Computed values

ordered In0.4Ga0.4Al0.2As (space group No. 160) by PET-OMAD-S (machine-learned potential) => volume 25 Å³ per atom
15R-SiC, at 10 GPa by HSE06 => calculated smallest direct gap 4.294 eV [experiment: SiC (cubic, F-43m) at ambient pressure: smallest direct gap 6.0 eV (300 K)]
PdTa3 (space group No. 65) by r2SCAN => volume 17 Å³ per atom
Ta2Mg4O9 (space group No. 176) by r²SCAN50 => calculated smallest direct gap 9.411 eV
CoRhFeSi (space group No. 216) by HSE12s => volume 12 Å³ per atom
Na2LiRhH6 (space group P-3m1), -1.6% biaxial strain in the (0001) plane by PBEsol => energy relative to the unstrained cell 1.247 meV/atom, mean in-plane stress, positive in tension -1.056 GPa
BaCdIn3 (space group I4mm) by PBEsol => formation energy -0.4 eV per atom
ordered TlAl0.5Ga0.5S2 (space group No. 121) by r²SCAN+SOC => density of states within about 0.2 eV of the Fermi level 0.096 states/eV per atom